Calculated properties

Q: What does r²SCAN give for Ta7Co6 (R-3m) (remark: without LO-TO splitting)?
A: The highest phonon wavenumber at q = 0 (without LO–TO splitting) is 324 1/cm.

Task: estimate the r2SCAN+rVV10 result for KBiGeS4 (P21/c).
Answer: one-dimensional rms displacement of K atoms at 298 K 0.170 Å, one-dimensional rms displacement of Bi atoms at 298 K 0.128 Å, one-dimensional rms displacement of Ge atoms at 298 K 0.111 Å and one-dimensional rms displacement of S atoms at 298 K 0.132 Å

Q: What does r2SCAN + spin-orbit coupling give for n-type carriers in Be2MgP2 (P-3m1)?
A: The largest ratio of power factor to scattering time at room temperature is 4.9 ×10¹⁰ W/(m K² s), the largest ratio of power factor to scattering time at 600 K is 14 ×10¹⁰ W/(m K² s) and the largest ratio of power factor to scattering time at 900 K is 38 ×10¹⁰ W/(m K² s).

Q: What does HSE06 + spin-orbit coupling give for n-type carriers in Al12CaO27Si4 (P-3)?
A: The largest ratio of power factor to scattering time at room temperature is 2.7 ×10¹⁰ W/(m K² s), the largest ratio of power factor to scattering time at 600 K is 8.3 ×10¹⁰ W/(m K² s) and the largest ratio of power factor to scattering time at 900 K is 15 ×10¹⁰ W/(m K² s).